When the gas-phase dissociative ionization e⁻ + Si(iBu)Cl2 → Si(iBu)Cl⁺ + Cl + 2 e⁻ is calculated with ωB97M-V//ωB97X-D3(BJ) (remark: not checked against measurements), the thermochemical threshold energy at 0 K is 11.40 eV.
We ran ωB97M-V//ωB97X-D3(BJ) on the gas-phase dissociative ionization e⁻ + GaCl2(dmae) → GaCl2 + dmae⁺ (rearranged) + 2 e⁻ (dmae: 2-dimethylaminoethoxo) (remark: not checked against measurements) and found that its thermochemical threshold energy at 0 K is 9.61 eV.
When gas-phase dissociative attachment (e + Ru(CO)4(N2) → CO + Ru(CO)3(N2)⁻) is calculated with B2GP-PLYP-D3(BJ)//ωB97X-D3(BJ) (remark: not checked against measurements), the thermochemical threshold energy at 0 K is -0.45 eV.
We ran r2SCAN-D4//ωB97X-D3(BJ) on the gas-phase dissociative electron attachment e⁻ + HfCp2(OH) → HfCp2⁻ + OH (remark: not checked against measurements) and found that its thermochemical threshold energy at 0 K is 5.06 eV.
We ran PBE0-D3(BJ)//ωB97X-D3(BJ) on the gas-phase electron-impact dissociative ionization Cu(PH3) + e⁻ → Cu⁺ + PH3 + 2e⁻ (remark: not checked against measurements) and found that its thermochemical threshold energy at 0 K is 8.48 eV.
We ran CCSD(T)//ωB97X-D3(BJ) on NH2⁻ formation from In(NH2)2 by gas-phase DEA with loss of neutral In(NH2) (remark: not checked against measurements) and found that its thermochemical threshold energy at 0 K is 0.44 eV.
We ran B2GP-PLYP-D3(BJ)//ωB97X-D3(BJ) on the gas-phase dissociative ionization e⁻ + CoCp(C2H4)2 → CoCp(C2H4)⁺ + C2H4 + 2 e⁻ (remark: not checked against measurements; the double hybrid and the other functionals disagree) and found that its thermochemical threshold energy at 0 K is 8.77 eV.
We ran r2SCAN-D4//ωB97X-D3(BJ) on the O⁻ + IrO2⁺ ion-pair channel of gas-phase IrO3 under electron impact (remark: not checked against measurements; the double hybrid and the other functionals disagree) and found that its thermochemical threshold energy at 0 K is 13.96 eV.
When the gas-phase dissociative ionization e⁻ + MoCl2(NH2) → MoCl2⁺ + NH2 + 2 e⁻ is calculated with PBE0-D3(BJ)//ωB97X-D3(BJ) (remark: not checked against measurements), the thermochemical threshold energy at 0 K is 12.24 eV.
We ran PBE0-D3(BJ)//ωB97X-D3(BJ) on the gas-phase ion-pair formation e⁻ + Co(CO)(NO)(SMe2) → Co(CO)(NO)⁻ + Me2S⁺ + e⁻ (remark: not checked against measurements) and found that its thermochemical threshold energy at 0 K is 8.17 eV.
When the gas-phase dissociative electron attachment e⁻ + Ga(SiH3) → Ga⁻ + SiH3 is calculated with r2SCAN-D4//ωB97X-D3(BJ) (remark: not checked against measurements; an atom's spin-orbit lowering may be too small), the thermochemical threshold energy at 0 K is 1.71 eV.
We ran PBE0-D3(BJ)//ωB97X-D3(BJ) on the gas-phase dissociative ionization e⁻ + MoOBr2 → MoBr2⁺ + O + 2 e⁻ (remark: not checked against measurements) and found that its thermochemical threshold energy at 0 K is 14.84 eV.
We ran PBE0-D3(BJ)//ωB97X-D3(BJ) on the gas-phase dissociative electron attachment e⁻ + SH(NMe2) → S(NMe2) + H⁻ (remark: not checked against measurements) and found that its thermochemical threshold energy at 0 K is 2.20 eV.
We ran PBE0-D3(BJ)//ωB97X-D3(BJ) on the gas-phase dissociative electron attachment e⁻ + AlMe(O2CH) → Al(O2CH)⁻ (rearranged) + CH3 (remark: not checked against measurements) and found that its thermochemical threshold energy at 0 K is 1.70 eV.
We ran B2GP-PLYP-D3(BJ)//ωB97X-D3(BJ) on the gas-phase dissociative ionization e⁻ + AlH2(OiPr) → AlH2⁺ + OiPr + 2 e⁻ (remark: not checked against measurements) and found that its thermochemical threshold energy at 0 K is 12.10 eV.
We ran PBE0-D3(BJ)//ωB97X-D3(BJ) on the CO⁺ + Ru(C4H6) + 2e⁻ fragmentation channel of gas-phase Ru(C4H6)(CO) under electron impact (ligand: butadiene) (remark: not checked against measurements) and found that its thermochemical threshold energy at 0 K is 16.41 eV.